At the MACE-MPA-0 (machine-learned potential) level, NiPbS2 [No. 164] (remark: doubtful: it relaxed to a cell whose proportions differ from the given one's by over 8%) shows a lowest optical phonon at the zone centre (negative if imaginary) of 30.46 cm⁻¹. When MnS (α, Fm-3m) at ambient pressure is measured, the ordered moment is 5 μB (for Mn, 4.2 K). According to LDA, MnS (manganese(II) sulfide) [No. 225] (under an applied pressure of 2 GPa) has a density of states within about 0.2 eV of the Fermi level of 0.720 states/eV per atom, a mean Fermi velocity of 5.499 10⁵ m/s, a spin polarisation near the Fermi level of -28.25 % and a largest spin moment on one atom of 3.717 μB.